Relaxed structures from a DFT study of B on C's site next to Sc on Si's site in SiC (P63mc); 4H polytype, on the hexagonal site of C and the quasi-cubic site of Si

They can include metastable forms, forms that only their symmetry keeps from distorting, and reference structures, such as a clean host or a free molecule. Many lattices were held, and may come from another functional. Learned potentials proposed many of the starting structures, and made any amorphous part.

A supercell with the defect (1 B, 79 C, 1 Sc and 79 Si atoms, charge -1, net moment 1 μB), relaxed in HSE06:
160
Lattice="-6.1558 10.6622 0 7.6948 -2.6655 -10.0772 -12.3116 -5.3311 0" pbc="T T T"
Si -7.683 -2.671 -10.074
Si -9.14 -0.029 -10.028
Si -0.094 5.29 -10.034
C -6.153 -5.338 -8.192
C -3.077 -5.339 -8.193
C -7.687 -2.668 -8.182
C -4.618 -2.673 -8.193
C -1.541 -2.664 -8.188
C 1.534 -2.666 -8.189
C 4.613 -2.669 -8.195
C -6.147 -0.005 -8.183
C -3.077 -0.006 -8.187
C 0.001 0.003 -8.192
C 3.079 0.001 -8.191
C -7.688 2.662 -8.186
C -4.613 2.661 -8.184
C -1.546 2.659 -8.185
C 1.541 2.672 -8.19
C -6.159 5.328 -8.189
C -3.087 5.326 -8.19
C -0.028 5.319 -8.15
C -9.203 -0.009 -8.145
C -10.77 2.649 -8.031
Si -6.155 -3.567 -7.559
Si -3.082 -3.566 -7.569
Si -0.004 -3.558 -7.563
Si -4.615 -0.898 -7.56
Si -1.537 -0.888 -7.56
Si 1.539 -0.887 -7.565
Si 4.62 -0.895 -7.566
Si -6.155 1.774 -7.556
Si -3.08 1.77 -7.555
Si 0 1.781 -7.563
Si 3.08 1.778 -7.562
Si -7.698 4.437 -7.559
Si -4.623 4.439 -7.557
Si 1.539 4.45 -7.558
Si -3.077 7.105 -7.569
Si -4.616 -6.24 -7.546
Si -7.681 -0.898 -7.535
Si -9.233 1.777 -7.528
Si -1.554 4.435 -7.543
Si 0 7.107 -7.532
C -7.691 -6.226 -5.669
C -9.234 -3.555 -5.667
C -6.159 -3.56 -5.662
C -3.088 -3.561 -5.679
C -10.772 -0.881 -5.663
C -4.62 -0.897 -5.667
C -1.538 -0.885 -5.667
C 1.538 -0.885 -5.671
C -6.153 1.773 -5.658
C -3.081 1.773 -5.662
C -0.001 1.785 -5.672
C -7.696 4.441 -5.659
C -4.622 4.441 -5.66
C -1.551 4.439 -5.656
C -6.159 7.107 -5.672
C -3.074 7.101 -5.679
C -7.687 -0.898 -5.645
C -12.327 1.767 -5.637
C -9.214 1.769 -5.632
C -10.773 4.454 -5.645
Si -1.553 -2.671 -5.066
Si 3.085 -0.004 -5.05
Si -4.605 7.992 -5.066
Si -6.154 -5.335 -5.035
Si -7.694 -2.672 -5.034
Si -4.62 -2.672 -5.043
Si -9.227 -0.002 -5.03
Si -6.153 -0.003 -5.034
Si -3.084 -0.006 -5.046
Si 0.002 0.013 -5.042
Si -10.771 2.663 -5.048
Si -7.688 2.665 -5.028
Si -4.616 2.665 -5.035
Si -1.542 2.668 -5.044
Si 1.541 2.675 -5.049
Si -9.236 5.331 -5.036
Si -6.159 5.335 -5.037
Si -3.081 5.332 -5.038
Si -0.006 5.328 -5.033
Si -1.541 7.992 -5.035
C -9.218 -5.339 -3.17
C -10.769 -2.651 -3.17
C -4.624 -2.671 -3.152
C -3.095 -0.008 -3.168
C -10.77 2.662 -3.15
C -1.542 2.678 -3.168
C -3.079 5.335 -3.151
C -7.723 7.988 -3.199
C -4.591 7.991 -3.2
C -7.698 -2.672 -3.145
C -12.312 -0.005 -3.145
C -9.232 0 -3.144
C -6.16 -0.001 -3.147
C 0 0.028 -3.149
C -13.848 2.663 -3.147
C -7.688 2.671 -3.14
C -4.616 2.668 -3.145
C -12.31 5.326 -3.147
C -9.232 5.329 -3.147
C -6.154 5.34 -3.144
Si -6.156 8.87 -2.624
Si -10.729 -4.419 -2.534
Si -7.688 -4.448 -2.514
Si -12.31 -1.783 -2.524
Si -9.233 -1.774 -2.514
Si -6.16 -1.78 -2.519
Si -3.083 -1.78 -2.527
Si -13.848 0.887 -2.519
Si -10.772 0.886 -2.52
Si -7.695 0.892 -2.517
Si -4.623 0.888 -2.516
Si -1.579 0.911 -2.534
Si -12.306 3.55 -2.52
Si -15.385 3.554 -2.524
Si -9.234 3.552 -2.52
Si -6.152 3.563 -2.513
Si -3.075 3.561 -2.517
Si -10.771 6.215 -2.52
Si -7.699 6.228 -2.517
Si -4.611 6.234 -2.519
C -10.576 -4.345 -0.705
C -1.725 0.983 -0.703
B -6.155 8.542 -0.737
C -12.31 -1.788 -0.628
C -6.171 -1.774 -0.623
C -9.219 -1.744 -0.619
C -13.841 0.886 -0.622
C -10.776 0.883 -0.623
C -7.703 0.901 -0.622
C -4.664 0.892 -0.622
C -9.238 3.539 -0.623
C -15.336 3.557 -0.623
C -12.291 3.551 -0.621
C -6.155 3.566 -0.62
C -3.086 3.576 -0.622
C -13.802 6.218 -0.619
C -10.765 6.215 -0.623
C -7.725 6.184 -0.619
C -4.588 6.197 -0.619
C -9.283 8.887 -0.627
Sc -6.154 10.594 -0.106
Si -10.746 -2.662 -0.015
Si -7.699 -2.667 -0.005
Si -12.311 -0.013 -0.007
Si -9.232 0.012 -0.002
Si -6.179 0.002 -0.003
Si -3.12 0.013 -0.016
Si -13.824 2.662 -0.001
Si -10.769 2.654 -0.002
Si -7.692 2.672 -0.005
Si -4.62 2.67 -0.006
Si -1.56 2.665 -0.014
Si -15.348 5.345 -0.012
Si -12.291 5.326 0.001
Si -9.247 5.309 0
Si -6.153 5.344 -0.003
Si -10.798 7.993 -0.004
